| Formula | Case | Theory | Closest lead–selenium distance, charge state +2 [Å] | off-centre displacement of the Pb atom at charge +2 [Å] | Closest lead–selenium distance, charge state +1 [Å] | off-centre displacement of the Pb atom at charge +1 [Å] |
|---|---|---|---|---|---|---|
| cadmoselite (CdSe) | Pb<sub>Cd</sub> | HSE06 | 2.65 | 0.02 | 2.77 | 0.03 |